DFT results

[PET-OMAD-S+D3(BJ) (machine-learned potential)] Sr3AsSb (Pmmn) (remark: without LO-TO splitting): top zone-centre optical mode = 179 cm-1
[hybrid DFT (HSE06)] La4Bi3Te (I4/mmm), iron atom occupying a bismuth lattice site (site 1 of 2), substitution level 1/12 (remark: doubtful: a missing or small moment may come from starting with too little spin, or none): density of states within about 0.4 eV of the Fermi energy = 0.276 states/eV per atom
[SevenNet-0 (machine-learned potential)] PtAg2Cu3 (Pmmm) (remark: without LO-TO splitting): top zone-centre optical mode = 188 cm-1
[DFT-PBEsol] Cs2ScCoBr6 (10-10) surface (P-3m1), 19.7 Å slab: VBM depth below vacuum = 3.30 eV
[DFT-PBEsol] Ta2RuSi2 (C2/m), neutral missing silicon atom, vs. pure elements, 30 atoms/cell: formation energy = 3.50 eV
[DFT (r2SCAN)] ordered PbS0.5Te0.5, ultrathin sheet: lattice parameter along the a axis = 4.419 Å, unit-cell edge length b = 4.649 Å, ⟨d_NN⟩ = 2.800 Å, distance between the outermost atomic planes = 2.966 Å, average bond length from Te to its 5 closest atoms = 3.170 Å
[OFR2] TiCo3Al2 (P4/mmm): net magnetic moment μ = 0.20 μB/atom
[DFT (r2SCAN)] Ti3Cu2Al4 (001) surface (C2/m), 6.8 Å slab: calculated energy band gap = 0.00 eV